formula	space group	case	method	remark	result
AlTiN2	I41/amd	Br diffusing interstitially, at rest Br takes a site of N and pushes that atom out, in the slowest direction, along [001]	RPBE + harmonic transition-state theory on rescaled r²SCAN geometries and vibrations	not checked against measurements; the small cell strains the interstitial, raising its energy; the small cell strains the saddle, raising its energy; one saddle of the network is mostly a move of host atoms, with an assumed prefactor; a lower path may have been missed; most of the impurity would be trapped at vacancies, so a measured diffusivity would be lower	log10 of the diffusion coefficient in m²/s at 100 °C -62.4; log10 of the diffusion coefficient in m²/s at 400 °C -37.5; log10 of the diffusion coefficient in m²/s at 800 °C -26.0; diffusion Ea (local Arrhenius slope, 400 °C) 4.13 eV; log₁₀[D₀/(m² s⁻¹)] at 400 °C -6.6
the gas-phase protolysis IrCl(CO)3 + (CH3)3CNH2 → Ir((CH3)3CNH)(CO)3 + HCl	-	-	collision-limit rate theory on PBE0-D3(BJ)//ωB97X-D3(BJ)	the same calculation in ωB97M-V missed its lab check on rates; no saddle was found, and the real rate may be far lower	log10 of an upper bound on the high-pressure-limit rate coefficient in cm³ molecule⁻¹ s⁻¹ at 100 °C -23.7; log10 of an upper bound on the high-pressure-limit rate coefficient in cm³ molecule⁻¹ s⁻¹ at 200 °C -21.0; log10 of an upper bound on the high-pressure-limit rate coefficient in cm³ molecule⁻¹ s⁻¹ at 300 °C -19.3; log10 of an upper bound on the high-pressure-limit rate coefficient in cm³ molecule⁻¹ s⁻¹ at 400 °C -18.0
non-crystalline In–Ga–Zn oxide with [In]:[Ga]:[Zn] = 1:4:1	-	H atom (neighbours Ga at 1.58 Å (which has 3 O), In at 2.41 Å (5 O); nearest O at 2.76 and 2.78 Å) at an O vacancy holding one H (charge +1; as H on metal; the missing O was bonded to 1 In, 2 Ga and 1 Zn; nearest metals Ga at 1.8 Å, In at 2.3 Å, Ga at 2.8 Å, Zn at 2.9 Å and Zn at 3.2 Å)	LAK on r²SCAN geometries	such values missed their lab check, which had only other elements; a learned potential made the glass	²H C_Q 0.071 MHz; electric-field-gradient (EFG) asymmetry η 0.16
hydroxylated α-Al2O3(0001), with 15.3 bridging OH per nm²	-	reaction O-H* + B(OiPr)3 → O-B(OiPr)2* + iPrOH (first ligand exchange), 1.37 nm² cell	HSE06-D3(BJ)//r²SCAN+rVV10	not checked against measurements	binding energy of the reactant to the surface (negative if bound) -1.01 eV; energy of the separated products relative to the separated reactants -0.23 eV; reaction energy from separated reactants to separated products at the most favorable site found -0.37 eV; reaction energy ΔEr before product desorption, referenced to the separated reactants -0.94 eV; ΔE for desorption of the volatile product 0.71 eV
amorphous GeS2 with one added Li atom	-	charge +1, Fermi level at mid-gap, mean over cells' lowest sites	PBEsol on r²SCAN geometries	not checked against measurements; a learned potential made the glass; the guest binds to a flaw of the glass in some cells; the glass settled further in some cells	solution energy relative to bulk Li -1.73 eV; dissolution energy with respect to a free Li atom -3.41 eV
zinc-blende GaAs	-	Ga vacancy neighboring a Se atom occupying an As lattice site, charge -1, spin 1/2, about Cs symmetry, nucleus: As with 4 Ga at 2.45 to 2.49 Å, 4.17 Å from the atom with the most spin, mean of 2 alike	DD-PBE0 on HSE06 geometries	probably depends on the cell's size	CQ(⁷⁵As) 14.3 MHz; N↑ − N↓ in the atom's Voronoi cell 0.040 electrons
bare, distorted (100) surface of cubic TaN	-	surface Ta atom (bonded to 5 N, and to Cl of the adsorbate; 0.6 Å below the adsorbate-free surface's top heavy atom; one of 5 alike) beside intact adsorbed Si2Cl6, coverage 0.65 per nm²	PBEsol ΔSCF on r²SCAN+rVV10 geometries	its lab check passed, but had no case like this; the thin slab distorts; the surface is metastable, as it has a lower form; partly dissociated, with a bond stretched by over 18%; the slab is probably too thin, so it may be 0.4 eV off; its calibration, in a metal, may not carry over	Ta 4f7/2 binding energy (referenced to the Fermi level, calibrated to one measured line) 23.81 eV
4-atom Ti cluster on the Ag(111) surface	-	lowest heaped or upright form	r²SCAN+rVV10	-	shortest Ti-Ti bond length in the cluster 2.51 Å; nearest-neighbour distance to surface Ag 2.74 Å; Σm_Hirshfeld over the cluster atoms (spin only) 4.4 Bohr magnetons; E_adh (vs. isolated cluster at its as-adsorbed geometry, positive if bound) 6.14 eV
HfSiO4	I41/amd	Al on Si's site next to Al on Si's site, charge -1, spin 1/2, about Cs symmetry, nucleus: Al with 4 O at 1.72 to 1.73 Å, part of the defect, 3.29 Å from the atom with the most spin	PBEsol on HSE06 geometries	this charge is never the stable one	²⁷Al CQ -9.47 MHz; N↑ − N↓ in the atom's Voronoi cell -0.002 electrons
one Ge adatom on a bare (010)-oriented NiSi surface (Pnma cell with its shortest axis along b)	-	-	r²SCAN+rVV10	probably depends on the cell's size; the thin slab distorts; the surface is metastable, as it has a lower form	minimum adatom–Si distance in the ground-state adsorption geometry 2.40 Å; height above the topmost atom of the clean surface at the most stable adsorption site 1.04 Å; Bader charge in the most favourable adsorption site 0.07 e; abs(ms) of the adatom from Hirshfeld partitioning, lowest-energy adsorption site 0.00 Bohr magnetons
pristine (10-10) facet of hexagonal wurtzite ZnO	-	etch step (*Cl)2(*O)2(*OH)Zn → the surface without it + ZnCl2(g) (ZnCl2 leaving; once the site has reacted with 2 HCl), 1.34 nm² cell	r²SCAN+rVV10	the saddle covers only part of the step; the saddle may be that of another motion	change Δp in the outward component of the cell's electric dipole moment from the starting surface to the activated complex -0.14 e Å
amorphous In-Ga-Zn oxide (In:Ga:Zn = 5:1:6)	-	Zn atom (bonded to 4 O at 1.91 to 2.13 Å), defect-free, quenched sample 6	HSE06 on r²SCAN geometries	such values missed their lab check; a learned potential made the glass	C_Q (e²qQ/h) of ⁶⁷Zn 37.0 MHz
TaSi2	P6222	C40 structure, in tension along [0001], other stresses relaxed	RPBE	past the first instability in r2SCAN	true stress at 17.5% elongation 33.5 GPa; true stress at 20% elongation 33.8 GPa; true stress at 22.5% elongation 33.5 GPa; true stress at 25% elongation 32.4 GPa
reaction AlH3(N(CH3)3)* → AlH2(N(CH3)3)* + H* on Rh(111) precovered with 1.3 hfac per nm²	-	1.57 nm² cell, hfac: hexafluoroacetylacetonate	optB88-vdW//rev-vdW-DF2	the same calculation in rev-vdW-DF2 missed its lab check on clean surfaces' barriers; it may split as it lands	activation energy (Ea) relative to the adsorbed reactant state 0.06 eV
the reaction AlCl2F* → AlCl2* + F* on Al-terminated NiAl(100)	-	-	rev-vdW-DF2	-	r(Al···F) of the scissile bond in the transition structure 3.11 Å; magnitude of the TS imaginary frequency with the slab atoms held fixed 51 cm^-1; q_Bader(ads) at the TS -1.64 e; ZPE(TS) − ZPE(reactant state) -0.02 eV
alpha-Ge	-	substitutional Ir, neutral, 1 unpaired electron, 1e20 defects/cm³	r²SCAN + T-matrix and Boltzmann transport	this method missed its lab check; leaves out scattering by the defect's spin or reorientation	lattice thermal conductivity at 300 K with defect scattering from the mass difference only 40.1 W/(m K); lattice thermal conductivity κL at 300 K including only the force-constant perturbation of the defect 34.2 W/(m K)